Calculated properties

With HSE, we obtain for SnIrSe (P21/c, No. 14) an ion-clamped dielectric constant of 16.8, a real part of the refractive index of 4.10, an optical birefringence of 0.074, a below-bandgap Fresnel reflectance of 0.370 and a high-frequency polarizability α∞ of 12.3 Å³ per formula unit.